We ran LAK on r2SCAN geometries on the 4H polytype of SiC (P6₃mc) with manganese substituted for 6.25% of its silicon atoms (3.0×10²¹ dopants per cm³) (ordered neutral k-site dopants, 4 C neighbors, undoped-host lattice (r2SCAN), site sym. 3m, w/o SOC) (remark: not checked against measurements; another form is close in energy, and other methods may prefer it; the conduction band edge is ill-defined) and found that its dopant-induced shift of the lowest split conduction-band-edge level in the minority spin channel is -0.240 eV, its spectral weight of the lowest level of the split conduction band edge (minority spin) is 33 %, its minority-spin CB edge shift (doped − undoped), second-lowest split level is -0.150 eV, its share of the conduction-band-edge spectral weight in its second-lowest split component (minority spin) is 25 %, its doping-induced shift of the third-lowest level into which the conduction band edge splits, minority spin is 0.181 eV and its share of spectral weight in the third-lowest sublevel of the split CBM, minority spin is 21 %.
When SiGe (space group F-43m) doped with V to 1.5×10²¹ cm⁻³ (6.25% substitution of Si) (ordered alloy phase, periodic dopants in the neutral charge state, undoped r2SCAN lattice vectors, spin-orbit effects omitted) is calculated with TASK on r2SCAN geometries (remark: not checked against measurements; the conduction band edge is ill-defined), the energy shift upon doping of the lowest majority-spin level of the split conduction band minimum is -0.030 eV, the spectral weight of the lowest CBM-derived majority-spin level is 42 %, the dopant-induced energy shift of the second-lowest level arising from conduction-band-edge splitting in the majority-spin channel is 0.413 eV and the majority-spin spectral weight of the second-lowest level of the split bottom of the conduction band is 45 %.
When HfS2 (P-3m1) with N on 2.08% of the S sites (6.2×10²⁰ cm⁻³) (bulk layered crystal, periodic array of neutral dopants, at the undoped r2SCAN+rVV10 lattice, no spin-orbit coupling) is calculated with LAK on r2SCAN+rVV10 geometries (remark: not checked against measurements), the shift of the lowest split CBM level upon doping is -0.052 eV, the spectral weight of the lowest level of the split conduction band edge is 63 %, the E(2nd-lowest split CBM level, doped) − E<sub>CBM</sub>(undoped) is 0.329 eV, the unfolded spectral weight of the second-lowest component of the split conduction band minimum is 21 %, the dopant-induced energy shift of the third-lowest level arising from conduction-band-edge splitting is 0.532 eV and the third-lowest split CB-edge level spectral weight is 11 %.